Calculated properties

| compound | case | theory | remark | segregation energy at the most stable site, relative to a substitutional site in bulk NiAl (negative = favorable segregation) [eV] |
|---|---|---|---|---|
| P substituting for Al at the Σ3 (112)[1-10] symmetric tilt grain boundary in CsCl-type NiAl | one solute atom per 0.80 nm² | r2SCAN | not checked against measurements | -0.39 |